Simulation summary

According to r2SCAN meta-GGA, ordered CaMg0.5Zn1.5Pt2 (#115) has an unscreened Drude ħω_p of 4.39 eV, a smallest principal value of unscreened ħω_p of 4.21 eV, a plasmonic FOM (−Re ε/Im ε) at 633 nm of 0.41, a solar-weighted absorptance of an optically thick sample of 36 %, a T_vis of a 10 nm film of 28 % and a spectral width of the hyperbolic regime of 0.00 eV.